Crystal	Symmetry	Functional	Magnetic moment [μ_B/atom]
BaHf6N9	P-31m, No. 162	r2SCAN	0.00
CuIr15O36	P2/m, No. 10	r2SCAN	0.08